Calculated properties

With rev-vdW-DF2, we obtain for TiCl$_4$/C54-TiSi$_2$(131) (Si/Ti-terminated, axis convention a < b < c) a shortest Ti–Si bond length between adsorbate and surface of 2.50 Å, a d$_{min}$(Ti_ads-Ti_surf) of 3.01 Å, a shortest Cl–Ti bond length between adsorbate and surface of 2.40 Å, a shortest Cl–Si bond length between adsorbate and surface of 2.48 Å and a max. Ti-Cl bond length (adsorbate) of 2.83 Å.